Calculated properties

[HSE06+D3(BJ)] interstitial H near the interface of amorphous SiO2 on monolayer MoS2, 0.4 Å into the monolayer MoS2 from interface 1, bonded to 1 O at charge +1, bonded to 1 H at charge -1 (remark: one site in one model; a metastable level; includes a wider rearrangement of the stack; its depth differs with its charge; this method missed its lab check; includes rebonding): vertical charge transition level (0 → +1, at the charge-0 geometry) above the valence band edge of monolayer MoS₂ = 0.59 eV, ionic relaxation energy in charge state +1 after a vertical transition from charge state 0 = 1.23 eV, total mass-weighted displacement, +1/0 = 4.9 amu^½ Å